First-principles data

Si at a symmetric tilt GB (Σ11, GB plane (113), rotation axis [1-10]) in Mo (bcc) (substituting for Mo, 1.01 solute atoms per nm²) was studied in r2SCAN meta-GGA, where its minimum Si–Mo separation equals 2.49 Å, its net Bader charge of the Si solute atom equals -0.64 e and its additional expansion perpendicular to the boundary plane vs. the clean boundary equals -0.04 Å.
Within r2SCAN+rVV10, BF3(ads) on a-InGaZnO4, OH site density 6.9 /nm² (coverage 0.86 per nm², intact) (remark: partly dissociated, with a bond stretched by over 18%; one small patch, and a learned potential made the glass; the surface is metastable, as it has a lower form; a bond of the surface opens) is found to have a surface deformation energy of 1.75 eV, an adsorbate deformation energy of 2.96 eV, an interaction energy between the distorted adsorbate and distorted surface of -6.61 eV, an Ec^nl contribution to E_ads of -0.24 eV, a zero-point energy change upon adsorption (ΔZPE) of 0.03 eV and a top harmonic vibrational wavenumber of the adsorbate of 1206 cm⁻¹.
the reaction AlH3I* → AlH2I* + H* on Al/Sc-terminated Al3Sc(111) was studied in harmonic transition-state theory on optB88-vdW//rev-vdW-DF2 (remark: the same calculation in rev-vdW-DF2 missed its lab check on barriers; the saddle has no imaginary mode on a rigid slab), where its base-10 logarithm of the per-site reverse rate constant in s⁻¹ at 300 °C and unit coverages equals 5.9.
the sublimation Zr2(C6H15NSi)2(NMe2)4(s) → Zr2(C6H15NSi)2(NMe2)4(g) (C6H15NSi has SMILES CC(C)(C)[Si](C)(C)[N-2]) (molecular crystal, space group P21/c, 2 formula units per primitive cell) was studied in rev-vdW-DF2 (remark: this method missed its lab check on differences between like compounds; probably too high, as the crystal has no thermal expansion or disorder; a very soft mode may overstate the entropy and pressure), where its ΔS_sub(298 K, 1 bar) equals 294 J/(mol K).
An F atom (bonded to Al of the surface) of adsorbed atomic F on clean (110) surface of NiAl (coverage 1.08 per nm²) was studied in RPBE ΔSCF on r2SCAN+rVV10 geometries (remark: not checked against measurements), where its F 1s binding energy shift relative to F bonded to H in gas-phase HF (work function of the adsorbate-free surface added) equals -6.44 eV.
AlEt3 adsorbed on TiN(111), with a full layer of O in the places of the next N, and H on one O in three (coverage 1.08 per nm², intact) was studied in r2SCAN+rVV10 (remark: not checked against measurements; an idealized termination; counts from the monomer, though the vapour can be largely dimers), where its binding energy to the surface (negative if bound) equals -1.79 eV.
Within CCSD(T)//ωB97X-D3(BJ), cleavage of the TeCl–NCO bond in gas-phase TeCl(NCO) (remark: not checked against measurements) is found to have a bond cleavage energy at 0 K of 2.51 eV.
Na (P63/mmc) (r2SCAN structure) was studied in HSE06 + Boltzmann transport with a constant relaxation time (remark: the same calculation in r2SCAN missed its lab check on Hall coefficients for a constant mean free path), where its weak-field ordinary Hall coefficient at 295 K with the magnetic field along the a axis equals -2.35 ×10⁻¹⁰ m³/C, its RH (ordinary, B → 0, B ∥ c, T = 295 K, negative if electron-like) equals -2.36 ×10⁻¹⁰ m³/C and its direction-averaged initial slope dρ_H/dB of the ordinary Hall resistivity at 295 K (negative if electron-like) equals -2.35 ×10⁻¹⁰ m³/C.
Within RPBE, the Σ21 (541)[-111] symmetric tilt grain boundary in fcc Cu (remark: not checked against measurements) is found to have a separation energy of 2.03 J/m^2.
Within LAK on r2SCAN geometries, an O atom (bonded to 2 In and 2 Zn; 3.73 Å from the defect) at interstitial H (charge +1; as a hydroxyl; nearest metals Zn at 2.3 Å, In at 2.6 Å, In at 2.6 Å, Zn at 2.6 Å and In at 2.9 Å) in amorphous In-Zn oxide (In:Zn = 2:1) (remark: such values missed their lab check; a learned potential made the glass) is found to have a C_Q (e²qQ/h) of ¹⁷O of -2.97 MHz.
Within r2SCAN+rVV10, Fe/GaSe monolayer with one upper-face Se monovacancy (one Fe atom, no substrate) (where it lands from above) (remark: this method missed its lab check) is found to have a z (mid-plane of the sheet = 0) of 2.56 Å.
Within LAK on r2SCAN geometries, an O vacancy (charge +1) in amorphous indium-zinc oxide (1:3 In:Zn) (remark: not checked against measurements; a learned potential made the glass; such forms are almost never the stable ones; most sites may ionize in a larger cell; some sites ionize in HSE06) is found to have a total In, Ga and H hyperfine broadening of the ESR signal (1σ), average of 16 sites of 140.0 mT, a smallest overall electron spin resonance rms line width due to In, Ga and H hyperfine structure among 16 sites of 9.0 mT, a highest root-mean-square width of the overall ESR hyperfine envelope from In, Ga and H nuclei among 16 sites of 437.5 mT and a standard deviation (1σ) across 16 sites of the overall rms ESR linewidth from In, Ga and H hyperfine coupling of 160.3 mT.
Zr-substituted perovskite CaTiO3 (3 Zr on Ti sites per 8 formula units) (one quasi-random cell, stress-free, space group P1) was studied in r2SCAN+rVV10 (remark: not checked against measurements), where its average Ca bond length equals 2.451 Å, its minimum bond length around Ca equals 2.297 Å, its Ca effective coordination number equals 7.1, its largest Ca displacement magnitude u_max from ideal positions equals 0.36 Å, its average Zr bond length equals 2.075 Å and its minimum bond length around Zr equals 2.049 Å.
C at an interstitial site in beta-Si3N4 (net spin 0 μB at charge +2 and 1 μB at charge +1) was studied in HSE06 hybrid DFT, where its total mass-weighted distortion ΔQ (+2/+1) equals 4.15 amu^½ Å and its ΔR_max between charge states +2 and +1 equals 0.54 Å.
the gas-phase dissociation TaCl4(NHtBu)⁺ → TaCl4 + NHtBu⁺ (rearranged) was studied in ωB97M-V//ωB97X-D3(BJ) (remark: not checked against measurements; the ion is at best metastable), where its 0 K dissociation energy equals -0.39 eV.
Within rev-vdW-DF2, an adatom of Pt on free-standing monolayer h-BN (remark: not checked against measurements) is found to have a binding energy of the free neutral atom to the sheet (positive if bound) of 1.81 eV.
Within r2SCAN+rVV10, a 3-layer stack of WSi2N4 in AbBcBbA CaAbAaC AcCbCcA stacking (sites lettered from the bottom, anions in capitals) (remark: not checked against measurements) is found to have an energy of the valence band top at the Gamma point measured from the vacuum level above of -5.160 eV, a fraction of the VBM probability density in layer 1 from the bottom of 3 %, a fraction of the VBM probability density in layer 2 from the bottom of 59 %, a fraction of the VBM probability density in layer 3 from the bottom of 39 %, a CBM energy at the K point referenced to the top-surface vacuum level of -3.094 eV and a contribution of layer 1 from the bottom to the conduction band minimum of 100 %.
Within B3LYP-D4/C-PCM, the aqueous-phase reaction of OH⁻ with Si(OSiH3)3-Cl (a cluster representing SiO2 with residual chlorine) that breaks the Si–Cl bond (3 further explicit waters, etchant at 1 mol/L, direct path with no adduct) (remark: this method missed its lab check) is found to have a G(top) − G(bottom) at 25 °C for the two points that set the ωB97M-V barrier of 58.4 kJ/mol.
An O atom (bonded to 1 In and 2 Ga; 2.86 Å from the defect) at interstitial H (charge -1; as H on metal; nearest metals Ga at 1.6 Å, Ga at 2.1 Å, Zn at 2.9 Å, Ga at 3.2 Å and Ga at 3.2 Å) in a-InGaZnO (In:Ga:Zn = 2:1:2) was studied in LAK on r2SCAN geometries (remark: such values missed their lab check; a learned potential made the glass; usually not the lowest form at this charge; the sign means little, as η is near 1), where its C_Q (e²qQ/h) of ¹⁷O equals -3.73 MHz.
the 67°-misoriented asymmetric (-4 7 -1)/(1 -6 13) grain boundary in C11b-phase WSi2 was studied in PBEsol + Landauer transport (remark: the same calculation in r2SCAN missed its lab check on pure metals' clean boundaries; sensitive to the cell, as the crystal has few channels), where its specific resistance equals 46.1 fΩ m², its mean probability of electron backscattering into the (-4 7 -1) grain for incidence from that grain equals 86.4 %, its mean probability of electron backscattering into the (1 -6 13) grain for incidence from that grain equals 88.7 % and its area-normalised Landauer conductance, G/A equals 0.01900 ×10¹⁵ S/m².
Au substituting for Hf in monoclinic HfO2 (P2_1/c) (net spin 0 μB at charge -1 and 1 μB at charge -2) was studied in r2SCAN meta-GGA (remark: the host also self-traps holes; such energies were too low in their lab check), where its Eem^vert (h⁺ capture, initial q = -2) equals 1.51 eV and its vertical photoionization energy for hole emission from charge state -1 equals 3.91 eV.
Within B2GP-PLYP-D3(BJ)//ωB97X-D3(BJ), the reaction SeO2Cl(g) → SeOCl(g) + O(g) (remark: not checked against measurements) is found to have a bond cleavage energy at 0 K of 2.37 eV.
An In atom (bonded to 6 O at 2.11 to 2.29 Å) in amorphous In-Ga oxide (In:Ga = 1:1) (defect-free, quenched sample 4) was studied in r2SCAN meta-GGA (remark: such values missed their lab check, which had only other elements; a learned potential made the glass; the sign means little, as η is near 1), where its C_Q(¹¹⁵In) equals -175 MHz and its η (EFG) equals 0.94.
The reaction MoCl5 → MoCl4* + Cl* at a full inhibitor layer of benzotriazole (bound by benzotriazole + OH* → C6H4N3* + H2O; 3.6 per nm²), less one molecule per cell, on amorphous Al2O3 with 7.2 OH per nm² (1.11 nm² cell, gas at 10 Pa) was studied in transition-state theory on optB88-vdW//r2SCAN+rVV10 (remark: not checked against measurements; a product has no bond to the surface, and might desorb; an unconfirmed saddle; one patch of a glass that a learned potential made; other bonds change too; the slab has a lower form; with estimated vibrations), where its log10 of the reverse rate constant in s⁻¹ at 400 °C equals 1.6.
the decomposition of adsorbed Mo(HI)N to adsorbed MoN and HI over the Mo/N-terminated (001) surface of β-Mo2N was studied in optB88-vdW//rev-vdW-DF2 (remark: this method puts whole depositions too far uphill), where its reaction energy relative to isolated adsorbed species, without coadsorbate interactions equals 0.22 eV.
Within r2SCAN+rVV10, the rutile polymorph of TiO2 ((100) film strained 50% of the way to the lattice of RhO2, space group Pnn2) (remark: not checked against measurements) is found to have a calculated electronic band gap of 2.23 eV.
Within PBEsol on r2SCAN geometries, the extrinsic stacking fault on (0001) in hexagonal Os (P6_3/mmc) (remark: not checked against measurements) is found to have a planar fault energy of 1199 mJ/m².
Within PBE0-D3(BJ)//ωB97X-D3(BJ), the gas-phase ligand exchange BBr3 + SiH3N(CH3)2 → BBr2N(CH3)2 + SiH3Br (remark: not checked against measurements) is found to have an activation enthalpy at 298 K relative to the separated reactants on the singlet surface of -41.6 kJ/mol.
Within rev-vdW-DF2, SiH4/(2×2)-O/Ru(0001) with a quarter monolayer of hcp-site O (coverage 0.99 per nm², reacted: split into SiH2 (on Ru) and 2 × H (on Ru), 2 Si-H bonds opened) (remark: not checked against measurements) is found to have a reactive adsorption energy from the gas (negative if exothermic) of -2.27 eV.
CH3C(N)NH on the Al/Co-terminated (110) surface of CoAl was studied in r2SCAN+rVV10//rev-vdW-DF2 (remark: the same calculation in rev-vdW-DF2 missed its lab check; the slab's lower magnetic state isn't used), where its formation energy E_f with respect to gaseous CH4, NH3 and H2 equals 1.45 eV.
Within transition-state theory with Eckart tunneling on PW6B95-D3(BJ)//ωB97X-D3(BJ), the gas-phase reaction Al(CH3)3 + Si(OH)(NH2)3 → Al(OSi(NH2)3)(CH3)2 + CH4 (second reactant: a molecular model of a silanol on nitride; surface modeled: silicon nitride) (remark: not checked against measurements; overstated, as the saddle lies below the reactants) is found to have a log10 of the high-pressure-limit rate constant (cm³ molecule⁻¹ s⁻¹) at 100 °C of -11.4, a log10 of the high-pressure-limit rate constant (cm³ molecule⁻¹ s⁻¹) at 200 °C of -12.2, a log10 of the high-pressure-limit rate constant (cm³ molecule⁻¹ s⁻¹) at 300 °C of -12.8 and a log10 of the high-pressure-limit rate constant (cm³ molecule⁻¹ s⁻¹) at 400 °C of -13.1.
Within DFT (PBEsol), P42/nmc-phase Hf0.5Zr0.5O2 with 3.12% O-site vacancies left uncompensated (clamped to the polar phase's (111) plane at -2% biaxial strain, in its own lowest orientation, one quasi-random Hf16Zr16O62 cell) (remark: the same calculation in r2SCAN+rVV10 missed its lab check; the tetragonal cell is distorted, and is tetragonal only on average; linear only in small fields; functionals disagree widely; the atoms moved further after the cell was relaxed, which leaves some stress) is found to have an average low-frequency dielectric constant at constant strain of 39.0, a static εzz at fixed strain, z along the film normal and the fourfold axis at about 55° to z of 45.0, an ε_min^S (static, smallest principal value) of 18.7, an intermediate principal static κ at fixed strain of 41.4 and a largest principal static dielectric constant at fixed strain of 57.0.